Simulation summary

Si (001) (2×1 phase, H-capped elsewhere), band of the twist of SiH2 bonded to C and Ge (mixed with the rock of CH3 bonded to Si; one mode per cell) at the reacting site after the step SiH3CH3(g) → SiH2CH3* + H* (at the two atoms of one dimer (bare Ge and bare Ge)), 2.4 nm² cell
functional: r2SCAN+rVV10
remark: the product may have lower forms
harmonic frequency ω: 608 1/cm
ν̃_harm with H replaced by ²H: 436 1/cm